Calculated properties

Formula, System, Functional, Remark, Final-state (screening) part of the Al 2p3/2 shift (relative to the substrate's own line) [eV]
AlN(0001) with 0.75 F per top-layer Al atom, "surface Al atom (bonded to 3 N; 2.0 Å below the adsorbate-free surface's top heavy atom) beside intact adsorbed MoO2Cl2, adsorbate coverage of 1.00 per nm²", r²SCAN ΔSCF on r²SCAN+rVV10 geometries, "its lab check passed, but had no case like this; the slab has an unscreened polarization field; a bond of the surface opens", 0.18